First-principles data

crystal	case	method	remark	result
gaseous dmamp	name: 1-dimethylamino-2-methyl-2-propoxyl radical	G0W0@ωB97X-D3(BJ)//ωB97X-D3(BJ)	not checked against measurements	binding energy of occupied level 1 counted down from the HOMO, degenerate levels counted once 8.2 eV; binding energy of occupied level 2 counted down from the HOMO, degenerate levels counted once 8.4 eV; binding energy of occupied level 3 counted down from the HOMO, degenerate levels counted once 9.3 eV; binding energy of occupied level 4 counted down from the HOMO, degenerate levels counted once 9.9 eV; binding energy of occupied level 5 counted down from the HOMO, degenerate levels counted once 11.0 eV; binding energy of occupied level 6 counted down from the HOMO, degenerate levels counted once 12.3 eV
gaseous SOBr	name: bromooxosulfur	G0W0@ωB97X-D3(BJ)//ωB97X-D3(BJ)	not checked against measurements	binding energy of occupied level 1 counted down from the HOMO, degenerate levels counted once 9.7 eV; binding energy of occupied level 2 counted down from the HOMO, degenerate levels counted once 11.4 eV; binding energy of occupied level 3 counted down from the HOMO, degenerate levels counted once 11.4 eV; binding energy of occupied level 4 counted down from the HOMO, degenerate levels counted once 11.5 eV; binding energy of occupied level 5 counted down from the HOMO, degenerate levels counted once 11.6 eV; binding energy of occupied level 6 counted down from the HOMO, degenerate levels counted once 11.7 eV
gaseous SnO	name: tin monoxide	G0W0@ωB97X-D3(BJ)//ωB97X-D3(BJ)	-	binding energy of occupied level 1 counted down from the HOMO, degenerate levels counted once 10.0 eV
gaseous BClI	name: chloroiodoboron	G0W0@ωB97X-D3(BJ)//ωB97X-D3(BJ)	not checked against measurements	binding energy of occupied level 1 counted down from the HOMO, degenerate levels counted once 8.5 eV; binding energy of occupied level 2 counted down from the HOMO, degenerate levels counted once 10.4 eV; binding energy of occupied level 3 counted down from the HOMO, degenerate levels counted once 10.7 eV; binding energy of occupied level 4 counted down from the HOMO, degenerate levels counted once 10.7 eV; binding energy of occupied level 5 counted down from the HOMO, degenerate levels counted once 12.7 eV; binding energy of occupied level 6 counted down from the HOMO, degenerate levels counted once 13.5 eV
gaseous SiF3(NH2)	name: aminotrifluorosilane	G0W0@ωB97X-D3(BJ)//ωB97X-D3(BJ)	-	binding energy of occupied level 1 counted down from the HOMO, degenerate levels counted once 11.6 eV; binding energy of occupied level 2 counted down from the HOMO, degenerate levels counted once 15.5 eV; binding energy of occupied level 3 counted down from the HOMO, degenerate levels counted once 15.8 eV; binding energy of occupied level 4 counted down from the HOMO, degenerate levels counted once 16.0 eV; binding energy of occupied level 5 counted down from the HOMO, degenerate levels counted once 16.8 eV; binding energy of occupied level 6 counted down from the HOMO, degenerate levels counted once 17.9 eV
gaseous NF	name: nitrogen monofluoride	G0W0@ωB97X-D3(BJ)//ωB97X-D3(BJ)	not checked against measurements	binding energy of occupied level 1 counted down from the HOMO, degenerate levels counted once 12.7 eV; binding energy of occupied level 2 counted down from the HOMO, degenerate levels counted once 16.7 eV; binding energy of occupied level 3 counted down from the HOMO, degenerate levels counted once 17.8 eV; binding energy of occupied level 4 counted down from the HOMO, degenerate levels counted once 18.6 eV; binding energy of occupied level 5 counted down from the HOMO, degenerate levels counted once 19.3 eV; binding energy of occupied level 6 counted down from the HOMO, degenerate levels counted once 24.3 eV
gaseous AlMe3(NCMe)	name: (acetonitrile)trimethylaluminium	G0W0@ωB97X-D3(BJ)//ωB97X-D3(BJ)	-	binding energy of occupied level 1 counted down from the HOMO, degenerate levels counted once 9.0 eV
gaseous TaPhF4	name: tetrafluoro(phenyl)tantalum	G0W0@ωB97X-D3(BJ)//ωB97X-D3(BJ)	not checked against measurements	binding energy of occupied level 1 counted down from the HOMO, degenerate levels counted once 9.8 eV; binding energy of occupied level 2 counted down from the HOMO, degenerate levels counted once 11.3 eV; binding energy of occupied level 3 counted down from the HOMO, degenerate levels counted once 12.7 eV; binding energy of occupied level 4 counted down from the HOMO, degenerate levels counted once 13.1 eV; binding energy of occupied level 5 counted down from the HOMO, degenerate levels counted once 14.0 eV; binding energy of occupied level 6 counted down from the HOMO, degenerate levels counted once 14.5 eV
gaseous ClCO	name: chloroformyl radical	G0W0@ωB97X-D3(BJ)//ωB97X-D3(BJ)	not checked against measurements	binding energy of occupied level 1 counted down from the HOMO, degenerate levels counted once 10.2 eV; binding energy of occupied level 2 counted down from the HOMO, degenerate levels counted once 12.8 eV; binding energy of occupied level 3 counted down from the HOMO, degenerate levels counted once 13.0 eV; binding energy of occupied level 4 counted down from the HOMO, degenerate levels counted once 15.4 eV; binding energy of occupied level 5 counted down from the HOMO, degenerate levels counted once 16.5 eV; binding energy of occupied level 6 counted down from the HOMO, degenerate levels counted once 17.0 eV
gaseous Te(SiMe3)F	name: fluoro(trimethylsilyl)tellurium	G0W0@ωB97X-D3(BJ)//ωB97X-D3(BJ)	-	binding energy of occupied level 1 counted down from the HOMO, degenerate levels counted once 8.2 eV
gaseous Sn(dmae)2	name: bis(2-dimethylaminoethoxo)tin	G0W0@ωB97X-D3(BJ)//ωB97X-D3(BJ)	-	binding energy of occupied level 1 counted down from the HOMO, degenerate levels counted once 7.4 eV
gaseous GaF3(NCMe)	name: (acetonitrile)trifluorogallium	G0W0@ωB97X-D3(BJ)//ωB97X-D3(BJ)	-	binding energy of occupied level 1 counted down from the HOMO, degenerate levels counted once 13.5 eV
gaseous NbCl5(PH3)	name: pentachloro(phosphine)niobium	G0W0@ωB97X-D3(BJ)//ωB97X-D3(BJ)	not checked against measurements	binding energy of occupied level 1 counted down from the HOMO, degenerate levels counted once 10.6 eV; binding energy of occupied level 2 counted down from the HOMO, degenerate levels counted once 10.7 eV; binding energy of occupied level 3 counted down from the HOMO, degenerate levels counted once 11.4 eV; binding energy of occupied level 4 counted down from the HOMO, degenerate levels counted once 12.7 eV; binding energy of occupied level 5 counted down from the HOMO, degenerate levels counted once 13.1 eV; binding energy of occupied level 6 counted down from the HOMO, degenerate levels counted once 13.5 eV
gaseous MnMe	name: methylmanganese	G0W0@ωB97X-D3(BJ)//ωB97X-D3(BJ)	not checked against measurements; a ground state's spin is unsure	binding energy of occupied level 1 counted down from the HOMO, degenerate levels counted once 6.8 eV; binding energy of occupied level 2 counted down from the HOMO, degenerate levels counted once 9.5 eV; binding energy of occupied level 3 counted down from the HOMO, degenerate levels counted once 10.1 eV; binding energy of occupied level 4 counted down from the HOMO, degenerate levels counted once 12.6 eV; binding energy of occupied level 5 counted down from the HOMO, degenerate levels counted once 13.1 eV; binding energy of occupied level 6 counted down from the HOMO, degenerate levels counted once 13.2 eV
gaseous TiCp(NH2)2	name: diamido(cyclopentadienyl)titanium	G0W0@ωB97X-D3(BJ)//ωB97X-D3(BJ)	not checked against measurements	binding energy of occupied level 1 counted down from the HOMO, degenerate levels counted once 6.5 eV; binding energy of occupied level 2 counted down from the HOMO, degenerate levels counted once 9.0 eV; binding energy of occupied level 3 counted down from the HOMO, degenerate levels counted once 9.2 eV; binding energy of occupied level 4 counted down from the HOMO, degenerate levels counted once 12.2 eV; binding energy of occupied level 5 counted down from the HOMO, degenerate levels counted once 12.2 eV; binding energy of occupied level 6 counted down from the HOMO, degenerate levels counted once 13.1 eV
gaseous Ir(O2CH)2	name: bis(formato)iridium	G0W0@ωB97X-D3(BJ)//ωB97X-D3(BJ)	not checked against measurements	binding energy of occupied level 1 counted down from the HOMO, degenerate levels counted once 8.6 eV; binding energy of occupied level 2 counted down from the HOMO, degenerate levels counted once 8.7 eV; binding energy of occupied level 3 counted down from the HOMO, degenerate levels counted once 9.2 eV; binding energy of occupied level 4 counted down from the HOMO, degenerate levels counted once 9.3 eV; binding energy of occupied level 5 counted down from the HOMO, degenerate levels counted once 9.6 eV; binding energy of occupied level 6 counted down from the HOMO, degenerate levels counted once 9.8 eV
gaseous AlH(SiH3)	name: hydrido(silyl)aluminium	G0W0@ωB97X-D3(BJ)//ωB97X-D3(BJ)	not checked against measurements	binding energy of occupied level 1 counted down from the HOMO, degenerate levels counted once 7.7 eV; binding energy of occupied level 2 counted down from the HOMO, degenerate levels counted once 10.0 eV; binding energy of occupied level 3 counted down from the HOMO, degenerate levels counted once 10.4 eV; binding energy of occupied level 4 counted down from the HOMO, degenerate levels counted once 12.5 eV; binding energy of occupied level 5 counted down from the HOMO, degenerate levels counted once 13.2 eV; binding energy of occupied level 6 counted down from the HOMO, degenerate levels counted once 13.8 eV
gaseous HfCl3(OAc)	name: (acetato)trichlorohafnium	G0W0@ωB97X-D3(BJ)//ωB97X-D3(BJ)	not checked against measurements	binding energy of occupied level 1 counted down from the HOMO, degenerate levels counted once 11.6 eV; binding energy of occupied level 2 counted down from the HOMO, degenerate levels counted once 12.0 eV; binding energy of occupied level 3 counted down from the HOMO, degenerate levels counted once 12.2 eV; binding energy of occupied level 4 counted down from the HOMO, degenerate levels counted once 12.3 eV; binding energy of occupied level 5 counted down from the HOMO, degenerate levels counted once 12.4 eV; binding energy of occupied level 6 counted down from the HOMO, degenerate levels counted once 12.5 eV
gaseous Sb(SiMe3)2	name: bis(trimethylsilyl)antimony	G0W0@ωB97X-D3(BJ)//ωB97X-D3(BJ)	not checked against measurements	binding energy of occupied level 1 counted down from the HOMO, degenerate levels counted once 7.7 eV; binding energy of occupied level 2 counted down from the HOMO, degenerate levels counted once 8.1 eV; binding energy of occupied level 3 counted down from the HOMO, degenerate levels counted once 8.4 eV; binding energy of occupied level 4 counted down from the HOMO, degenerate levels counted once 8.8 eV; binding energy of occupied level 5 counted down from the HOMO, degenerate levels counted once 9.0 eV; binding energy of occupied level 6 counted down from the HOMO, degenerate levels counted once 10.9 eV
gaseous SnCl3(SMe)	name: trichloro(methanethiolato)tin	G0W0@ωB97X-D3(BJ)//ωB97X-D3(BJ)	-	binding energy of occupied level 1 counted down from the HOMO, degenerate levels counted once 10.1 eV
gaseous Zn(OH)(hfac)	name: (hexafluoroacetylacetonato)(hydroxo)zinc	G0W0@ωB97X-D3(BJ)//ωB97X-D3(BJ)	-	binding energy of occupied level 1 counted down from the HOMO, degenerate levels counted once 10.5 eV
gaseous Te(CF3)2	name: bis(trifluoromethyl)tellurium	G0W0@ωB97X-D3(BJ)//ωB97X-D3(BJ)	-	binding energy of occupied level 1 counted down from the HOMO, degenerate levels counted once 9.5 eV
gaseous (SiMeCl2)2	name: 1,1,2,2-tetrachloro-1,2-dimethyldisilane	G0W0@ωB97X-D3(BJ)//ωB97X-D3(BJ)	-	binding energy of occupied level 1 counted down from the HOMO, degenerate levels counted once 10.1 eV; binding energy of occupied level 2 counted down from the HOMO, degenerate levels counted once 11.8 eV; binding energy of occupied level 3 counted down from the HOMO, degenerate levels counted once 12.1 eV; binding energy of occupied level 4 counted down from the HOMO, degenerate levels counted once 12.5 eV; binding energy of occupied level 5 counted down from the HOMO, degenerate levels counted once 13.3 eV; binding energy of occupied level 6 counted down from the HOMO, degenerate levels counted once 13.7 eV
gaseous Mo(NtBu)(NH2)2	name: diamido(tert-butylimido)molybdenum	G0W0@ωB97X-D3(BJ)//ωB97X-D3(BJ)	not checked against measurements; a ground state's spin is unsure	binding energy of occupied level 1 counted down from the HOMO, degenerate levels counted once 6.1 eV; binding energy of occupied level 2 counted down from the HOMO, degenerate levels counted once 9.3 eV; binding energy of occupied level 3 counted down from the HOMO, degenerate levels counted once 9.4 eV; binding energy of occupied level 4 counted down from the HOMO, degenerate levels counted once 10.1 eV; binding energy of occupied level 5 counted down from the HOMO, degenerate levels counted once 10.3 eV; binding energy of occupied level 6 counted down from the HOMO, degenerate levels counted once 12.2 eV
gaseous PH2(OSiMe3)	name: (trimethylsiloxy)phosphine	G0W0@ωB97X-D3(BJ)//ωB97X-D3(BJ)	-	binding energy of occupied level 1 counted down from the HOMO, degenerate levels counted once 9.6 eV; binding energy of occupied level 2 counted down from the HOMO, degenerate levels counted once 10.7 eV; binding energy of occupied level 3 counted down from the HOMO, degenerate levels counted once 11.0 eV; binding energy of occupied level 4 counted down from the HOMO, degenerate levels counted once 12.0 eV; binding energy of occupied level 5 counted down from the HOMO, degenerate levels counted once 13.2 eV; binding energy of occupied level 6 counted down from the HOMO, degenerate levels counted once 13.8 eV
gaseous WF5(NCO)	name: pentafluoro(isocyanato)tungsten	G0W0@ωB97X-D3(BJ)//ωB97X-D3(BJ)	not checked against measurements	binding energy of occupied level 1 counted down from the HOMO, degenerate levels counted once 12.6 eV; binding energy of occupied level 2 counted down from the HOMO, degenerate levels counted once 15.2 eV; binding energy of occupied level 3 counted down from the HOMO, degenerate levels counted once 15.8 eV; binding energy of occupied level 4 counted down from the HOMO, degenerate levels counted once 16.4 eV; binding energy of occupied level 5 counted down from the HOMO, degenerate levels counted once 16.8 eV; binding energy of occupied level 6 counted down from the HOMO, degenerate levels counted once 17.1 eV
gaseous YH(vinyl)2	name: hydridodivinylyttrium	G0W0@ωB97X-D3(BJ)//ωB97X-D3(BJ)	not checked against measurements	binding energy of occupied level 1 counted down from the HOMO, degenerate levels counted once 9.0 eV; binding energy of occupied level 2 counted down from the HOMO, degenerate levels counted once 9.3 eV; binding energy of occupied level 3 counted down from the HOMO, degenerate levels counted once 9.6 eV; binding energy of occupied level 4 counted down from the HOMO, degenerate levels counted once 10.5 eV; binding energy of occupied level 5 counted down from the HOMO, degenerate levels counted once 13.9 eV; binding energy of occupied level 6 counted down from the HOMO, degenerate levels counted once 15.8 eV
gaseous Ru(CO)4(thf)	name: tetracarbonyl(tetrahydrofuran)ruthenium	G0W0@ωB97X-D3(BJ)//ωB97X-D3(BJ)	not checked against measurements	binding energy of occupied level 1 counted down from the HOMO, degenerate levels counted once 7.6 eV; binding energy of occupied level 2 counted down from the HOMO, degenerate levels counted once 9.3 eV; binding energy of occupied level 3 counted down from the HOMO, degenerate levels counted once 11.4 eV; binding energy of occupied level 4 counted down from the HOMO, degenerate levels counted once 13.0 eV; binding energy of occupied level 5 counted down from the HOMO, degenerate levels counted once 13.1 eV; binding energy of occupied level 6 counted down from the HOMO, degenerate levels counted once 13.5 eV
gaseous Zn(SiMe3)2	name: bis(trimethylsilyl)zinc	G0W0@ωB97X-D3(BJ)//ωB97X-D3(BJ)	-	binding energy of occupied level 1 counted down from the HOMO, degenerate levels counted once 7.6 eV
gaseous AlMeCl	name: chloro(methyl)aluminium	G0W0@ωB97X-D3(BJ)//ωB97X-D3(BJ)	not checked against measurements	binding energy of occupied level 1 counted down from the HOMO, degenerate levels counted once 8.1 eV; binding energy of occupied level 2 counted down from the HOMO, degenerate levels counted once 11.2 eV; binding energy of occupied level 3 counted down from the HOMO, degenerate levels counted once 11.8 eV; binding energy of occupied level 4 counted down from the HOMO, degenerate levels counted once 12.1 eV; binding energy of occupied level 5 counted down from the HOMO, degenerate levels counted once 13.9 eV; binding energy of occupied level 6 counted down from the HOMO, degenerate levels counted once 14.4 eV
gaseous ZrCpF3	name: (cyclopentadienyl)trifluorozirconium	G0W0@ωB97X-D3(BJ)//ωB97X-D3(BJ)	not checked against measurements	binding energy of occupied level 1 counted down from the HOMO, degenerate levels counted once 9.9 eV; binding energy of occupied level 2 counted down from the HOMO, degenerate levels counted once 14.1 eV; binding energy of occupied level 3 counted down from the HOMO, degenerate levels counted once 14.1 eV; binding energy of occupied level 4 counted down from the HOMO, degenerate levels counted once 14.5 eV; binding energy of occupied level 5 counted down from the HOMO, degenerate levels counted once 14.6 eV; binding energy of occupied level 6 counted down from the HOMO, degenerate levels counted once 14.9 eV
gaseous RhCp	name: (cyclopentadienyl)rhodium	G0W0@ωB97X-D3(BJ)//ωB97X-D3(BJ)	not checked against measurements	binding energy of occupied level 1 counted down from the HOMO, degenerate levels counted once 6.7 eV; binding energy of occupied level 2 counted down from the HOMO, degenerate levels counted once 7.5 eV; binding energy of occupied level 3 counted down from the HOMO, degenerate levels counted once 8.0 eV; binding energy of occupied level 4 counted down from the HOMO, degenerate levels counted once 8.4 eV; binding energy of occupied level 5 counted down from the HOMO, degenerate levels counted once 8.7 eV; binding energy of occupied level 6 counted down from the HOMO, degenerate levels counted once 9.1 eV